Calculated properties

At the RPBE on r2SCAN+rVV10 geometries level, single Cs atom on freestanding monolayer 1H-MoS₂ with an O_S substitutional defect in the upper face (remark: the same calculation in r2SCAN+rVV10 missed its lab check) shows a binding energy at the global-minimum site with respect to the free atom, positive if bound of 1.74 eV, an energy at the top of the pass-through barrier, relative to the atom far from the sheet of 11.91 eV, a ΔE_min (ref. adatom on pristine sheet) of -0.36 eV and an energy of the penetration transition state referenced to the adatom on the pristine sheet of 13.29 eV.